Task: estimate the DFT-HSE06 result for near-interface Zr_Al in an a-ZrO2/a-Al2O3 stack (layer: amorphous Al2O3, distance from interface 1: 0.8 Å, bonded atoms: 5 O) (remark: one site in one model; includes a wider rearrangement of the stack; not converged with the cell's size; this method missed its lab check).
Answer: effective U for charge state 0 0.13 eV